Computed values

SevenNet-0+D3(BJ) (machine-learned potential) predicts that AcScSO₆ in No. 149 has a compression modulus of 120 GPa. PET-OMat-S (machine-learned potential) gives Ba₂GaSi₅In₂ in No. 38 a compression modulus of 52 GPa. PET-OMat-S (machine-learned potential) gives VCo₃Te₄ in No. 215 a compression modulus of 32 GPa. PET-MAD-S 1.6 (machine-learned potential) gives Cu₂ZnGeSe₂STe in No. 1 a compression modulus of 63 GPa. PBEsol predicts that MgYScIn in F-43m has a compression modulus of 61 GPa. EAM (force field) predicts that Fe2Pt2Al in C2/m has a compression modulus of 184 GPa. PBEsol gives Li₂Mg₂TlGaO₆ in No. 5 a compression modulus of 130 GPa. PBEsol gives ZnGa₇ in No. 225 a compression modulus of 63 GPa.